Simulation summary

Compound & System & Theory & Remark & Ground-state Bader charge of Ru [e] & QTAIM charge of Ru in the presence of the core hole, including the hole's charge [e] \\
\hline
clean Ru(0001) surface & surface Ru atom (bonded to H and 9 Ru, and to S of the adsorbate; 0.1 Å above the adsorbate-free surface's top heavy atom) beside reacted MeSH (split into CH3S (on Ru) and H (on Ru)), coverage 0.99 per nm² & r2SCAN on r2SCAN+rVV10 geometries & other products may be lower & 0.12 & -0.19 \\